Calculated properties

amorphous InGaZnO4 of low density (4.75 g/cm³), O atom (bonded to 4 In; 2.82 Å from the defect) at an O vacancy holding one H (charge +1; as H on metal; the missing O was bonded to 3 In; nearest metals In at 2.2 Å, In at 2.2 Å, In at 3.0 Å, Zn at 3.2 Å and In at 3.7 Å) by r2SCAN (remark: such values missed their lab check; a learned potential made the glass) -> ¹⁷O NMR quadrupolar coupling parameter C_Q 2.00 MHz, EFG asymmetry parameter η 0.83